Computed values

cubic In₂O₃, zinc substituting for indium paired with interstitial fluorine, charge -1, spin 1/2, on the In site with 6 O at a mean 2.18 Å, about C1 symmetry, nucleus: In with 6 O at 2.15 to 2.24 Å, 4.51 Å from the atom with the most spin
functional: r²SCAN on HSE06 geometries
remark: the isotropic part lacks core polarization
isotropic ¹¹⁵In hyperfine coupling a: -32.9 MHz
axial ¹¹⁵In hyperfine coupling b (A∥ = a + 2b): 1.95 MHz